DFT results

r2SCAN ΔSCF run on monoclinic zirconium dioxide, (F_O + F_i) complex, charge 0, on the O site with 3 Zr at 2.05 to 2.16 Å, atom: Zr with 6 O at 2.05 to 2.33 Å and 2 F at 2.31 to 2.44 Å, 2.3 Å from the defect (remark: such values missed their lab check, which had only other elements) finished: change in zirconium 3d binding energy from its perfect-crystal value = 0.53 eV, Zr 3d initial-state CLS vs. defect-free bulk = 0.55 eV, screening contribution to the Zr 3d binding-energy shift with respect to the pristine crystal = -0.02 eV